Ti$_5$TaRu$_6$ (001) (Immm) (thickness t = 6.5 Å) was studied in HISS (remark: doubtful), where its density of states within about 0.2 eV of the Fermi level equals 0.508 states/eV per atom.